Computed values

atomic H adsorbed on β-Si3N4(0001) with 6.0 NH2 and 6.0 NH per nm², coverage 0.67 per nm² by r2SCAN+rVV10 (remark: a self-trapped state could be lower) -> shortest bond length between an H atom of the adsorbate and an N atom of the surface 1.03 angstrom